First-principles data

Within vdW-DF3-opt2, BiAsTeSe2 in R3m is found to have a magnetic moment of 0.0 μB/atom. Within DFT (r2SCAN), Hf4CN in Imma is found to have a magnetic moment of 0.0 μB/atom. Within DFT (r2SCAN), Ti7PtAl24 in P4/mmm is found to have a magnetic moment of 0.0 μB/atom. La2C2Te in C2/c was studied in DFT (r2SCAN), where its magnetic moment equals 0.0 μB/atom. Within r²SCAN+rVV10, La2YTe4 in I-42d is found to have a magnetic moment of 0.0 μB/atom. Within DFT (r2SCAN), Y7NbPd40Sn8 in I4/mmm is found to have a magnetic moment of 0.0 μB/atom. La3SbN2 in Pmmn was studied in DFT (r2SCAN), where its magnetic moment equals 0.0 μB/atom. Sr2YNiPO3 in P4/nmm was studied in DFT (r2SCAN), where its magnetic moment equals 0.0 μB/atom. Tb2PbTe in I41/amd was studied in r²SCANh (remark: 4f moments left out), where its magnetic moment equals 0.0 μB/atom. Mg2IrAg in P4/mmm was studied in r²SCAN+rVV10, where its magnetic moment equals 0.0 μB/atom. Within r²SCAN+rVV10, Pd2Au3In3 in P4/mmm is found to have a magnetic moment of 0.0 μB/atom. Ca5Ge3H in I4/mcm was studied in DFT (r2SCAN), where its magnetic moment equals 0.1 μB/atom. Within r²SCAN+rVV10, CrGeS3 in R-3 is found to have a magnetic moment of 0.0 μB/atom. KNd2NbO6 in P21/c was studied in DFT (r2SCAN) (remark: 4f moments left out), where its magnetic moment equals 0.0 μB/atom. Within r²SCANh, CaMo2O4 in I-4m2 is found to have a magnetic moment of 0.0 μB/atom. SnTaS2 in P63/mmc was studied in r²SCAN+rVV10, where its magnetic moment equals 0.0 μB/atom.